Simulation summary

Q: What does BEEF-vdW give for Os2CeSi2(100) surface [I4/mmm, No. 139] (4.2 Å thick film)?
A: The vacuum work function is 4.53 eV.

Task: estimate the HSE06 result for Ni2PtCo(100) surface [I4/mmm, No. 139] (5.4 Å thick film) (remark: doubtful).
Answer: electronic density of states near the Fermi level (within about 0.2 eV) 0.292 states/eV per atom